DFT results

A nanosheet of Bi2 S1 Te2 (ε_xx = +3.6%, other strain components zero, x ∥ shortest lattice vector) was studied in DFT (PBE), where its electron affinity equals 4.83 eV. 2H-MoTe2 (P63/mmc) (+2% uniaxial strain along [11-20], other dimensions held) was studied in HSE06@PBE, where its theoretical energy gap equals 1.10 eV. As measured, MoTe2 (P63/mmc) has a band gap of 1.04 eV (unstrained, layered flake in photodetector). Within DFT (PBE), Co4 Fe5 Ni3 Pt2 (P4mm) (uniaxial [001] strain of +3%) is found to have a total magnetic moment per atom of 1.69 μB/atom. 8H-ZnS (P63mc) (+3% uniaxial strain along [0001]) was studied in HSE06@PBE, where its theoretical min. direct gap equals 2.982 eV. When unstrained ZnS (8H, P63mc) is measured, the band gap is 3.83 eV. In2O3 (Pbcn) (+1.5% biaxial strain in the (001) plane, other dimensions held) was studied in SCAN, where its CBM effective mass equals 0.15 m_e. In the lab, unstrained In2O3 (cubic, Ia-3) shows an electron mass of 0.3 m_e. Within DFT (PBE), Bi1 Sb1 Te3 (R3m) (remark: doubtful: the gap is so narrow that the bands may be crossed or inverted) is found to have a theoretical energy gap of 0.10 eV. t-ZrO2 (pressurized to 7.5 GPa) was studied in HSE06@PBE, where its theoretical energy gap equals 6.04 eV. In experiments on ZrO2 (tetragonal, P42/nmc) at ambient pressure, the band gap is 5.8 eV. A nanosheet of In1 S1 was studied in revPBE+D3(BJ) (remark: without LO-TO splitting), where its highest optical phonon frequency at Γ equals 293 cm⁻¹.